First-principles data

Fe + In system (two neutral atoms in free space), best candidate found for the electronic ground state by scalar-relativistic r2SCAN -> splitting between the two lowest-energy electron configurations found (R = 1.3 Å) 0.10 eV, splitting between the two lowest-energy electron configurations found (R = 1.4 Å) 0.06 eV, splitting between the two lowest-energy electron configurations found (R = 1.5 Å) 0.78 eV, splitting between the two lowest-energy electron configurations found (R = 1.6 Å) 0.66 eV, splitting between the two lowest-energy electron configurations found (R = 1.8 Å) 0.20 eV, splitting between the two lowest-energy electron configurations found (R = 2 Å) 0.30 eV